Computed values

rock-salt RbBr (space group Fm-3m) by r²SCAN -> hole eff. mass (directional harmonic avg.) 1.529 m_0
CaCdF₄ (space group R-3m), ε_biax = +2.25% in the (10-10) plane, all other strains zero by DFT-LDA (remark: doubtful) -> hole eff. mass (directional harmonic avg.) 3.646 m_0
vacancy-ordered double perovskite cesium hexachloroplatinate, biaxial ε∥ = -1.5%, (001) plane by WC -> hole eff. mass (directional harmonic avg.) 3.109 m_0
Pb2ZrSnO6 (space group P4mm) by r²SCAN -> hole eff. mass (directional harmonic avg.) 1.081 m_0
MgCd₂ZnS₄ (space group P3m1) by GGA-PBEsol -> hole eff. mass (directional harmonic avg.) 0.472 m_0
SnGeSi4O12 (space group C2), -2% biaxial strain in the (001) plane by revPBE+D3 -> hole eff. mass (directional harmonic avg.) 2.992 m_0
nickel tungstate (NiWO₄) (space group P2/c), uniaxial [001] strain of -2.4% by GGA-PBEsol (remark: doubtful) -> hole eff. mass (directional harmonic avg.) 1.010 m_0
YInN2 (space group C2/m), C2/m order by GGA-PBE (remark: doubtful) -> hole eff. mass (directional harmonic avg.) 0.494 m_0
InAlSb₂ (space group R3m), biaxial ε∥ = +1.5%, (0001) plane by GGA-PBEsol -> hole eff. mass (directional harmonic avg.) 0.059 m_0, ΔE vs. the undeformed cell 4.340 meV per atom, average in-plane normal stress (+ tensile, − compressive) 1.432 GPa
KNaCl2 (space group P-3m1), +1.5% biaxial strain in the (0001) plane, other dimensions held by DFT-LDA -> hole eff. mass (directional harmonic avg.) 1.254 m_0, ΔE vs. the undeformed cell 1.302 meV per atom, average in-plane normal stress (+ tensile, − compressive) 0.855 GPa
Zr3HfO8 (space group P4/mmm) by DFT-LDA (remark: doubtful) -> hole eff. mass (directional harmonic avg.) 0.711 m_0
NaY₂FeO₆ (space group R-3) by DFT-LDA (remark: doubtful) -> hole eff. mass (directional harmonic avg.) 0.891 m_0